Simulation summary

Task: estimate the vdW-DF result for the Pt3Co (110) surface in Pmmm (8.8 Å film).
Answer: calculated bandgap energy 0.00 eV

Task: estimate the LDA result for the GaNi2Ti2 (101) surface in P4/mbm (9.6 Å film).
Answer: calculated bandgap energy 0.00 eV

Task: estimate the LMBJ result for SrAl2S2Se2 in Cccm.
Answer: calculated bandgap energy 4.44 eV

Q: What does optB88-vdW give for the (100) surface of MgHfZn in P4/nmm (4.8 Å film)?
A: The calculated bandgap energy is 0.00 eV.